When WMoC2 (Pmm2) (+3.38% shear strain between [100] and [010]) is calculated with r²SCAN, the average DOS within approximately ±0.2 eV of the Fermi level is 0.175 states/eV per atom, the average Fermi velocity is 5.061 10⁵ m/s, the strain energy is 10.76 meV per atom and the shear stress is 9.758 GPa.

When FeCo$_{2}$NiB$_{2}$ (Cm) is calculated with GGA-PBEsol, the average DOS within approximately ±0.2 eV of the Fermi level is 1.047 states/eV per atom, the spin polarisation of the electronic states near the Fermi level is -45.56 % and the highest spin moment of any atom is 1.808 μB.

When PdPt$_{3}$ (Pm$\bar{3}$m) (+1.2% shear, axes [110] and [001]) is calculated with r²SCAN, the average DOS within approximately ±0.2 eV of the Fermi level is 1.730 states/eV per atom, the strain energy is 0.492 meV per atom and the shear stress is 0.865 GPa.

We ran PBE+D3(BJ) on CdGa2As2 (Cmmm) (remark: doubtful) and found that its average DOS within approximately ±0.2 eV of the Fermi level is 0.405 states/eV per atom.

We ran rVV10 on KCd4As3 (R-3m) and found that its average DOS within approximately ±0.2 eV of the Fermi level is 0.041 states/eV per atom.

When In$_{2}$GaSbAs$_{2}$ (P3m1) is calculated with GGA-PBE, the average DOS within approximately ±0.2 eV of the Fermi level is 0.070 states/eV per atom.

We ran GGA-PBEsol on V$_{2}$RuCoSi$_{2}$ (R$\bar{3}$m) (under biaxial strain of -0.5% in the (0001) plane) and found that its average DOS within approximately ±0.2 eV of the Fermi level is 0.948 states/eV per atom, its strain energy is 0.440 meV per atom and its half-trace of the in-plane stress tensor (compression negative) is -0.968 GPa.

We ran GGA-PBEsol on CaMgCuO$_{3}$ (Imm2) and found that its average DOS within approximately ±0.2 eV of the Fermi level is 0.118 states/eV per atom.

We ran WC on LiMg (P4/mmm) and found that its average DOS within approximately ±0.2 eV of the Fermi level is 0.412 states/eV per atom and its average Fermi velocity is 9.117 10⁵ m/s.

We ran GGA-PBEsol on SrScSn2Si2 (Amm2) (-0.5% biaxial strain in the (001) plane) and found that its average DOS within approximately ±0.2 eV of the Fermi level is 0.438 states/eV per atom and its half-trace of the in-plane stress tensor (compression negative) is -0.561 GPa.

When Cu2NiPb (Fm-3m) is calculated with r²SCAN+rVV10, the average DOS within approximately ±0.2 eV of the Fermi level is 0.439 states/eV per atom and the average Fermi velocity is 7.037 10⁵ m/s.

When HfTi$_{2}$NbSi$_{4}$ (Pmmm) (under biaxial strain of -1.2% in the (001) plane) is calculated with r²SCAN, the average DOS within approximately ±0.2 eV of the Fermi level is 0.537 states/eV per atom, the strain energy is 2.473 meV per atom and the half-trace of the in-plane stress tensor (compression negative) is -2.068 GPa.